At the PET-MAD level, the (111) surface of NiPdGe (P4/nmm) shows an adsorption energy of intact H2 from a machine-learned potential, with geometries optimized by the same potential of -0.50 eV.